First-principles data

Compound & Symmetry & System & Functional & Remark & Adsorption energy per N atom (against ½ N2, negative if bound, without zero-point energy) [eV] \\
\hline
RuAl & Pm-3m & free-standing 1.05 nm thick (110) film, 5 atomic layers, with 7.9 N atoms/nm² adsorbed in an ordered layer on the top face & PBEsol on rescaled r²SCAN geometries & not checked against measurements & -0.33 \\
CoSi2 & Fm-3m & freestanding 1.23-nm-thick (111)-oriented thin film, 12 atomic layers, both faces Si-terminated and cut 0.77 Å above the next Co layer, with 8.2 N atoms/nm² adsorbed in an ordered layer on the top face & RPBE on rescaled r²SCAN geometries & not checked against measurements & 1.49 \\